First-principles data

thorium digermanide(021) slab (#63) by r2SCAN -> r2SCAN E_ads(H2, molecular) -0.15 eV
Ag4GaTa3O12(21-31) slab (#148) by r2SCAN -> surface energy σ 1.03 J/m^2
GaZrF7 (#4) by r2SCAN -> magnetic moment 0.00 μB per atom
Mg5Cd24SnSe30 (#1) by HSEsol -> computed bandgap 0.91 eV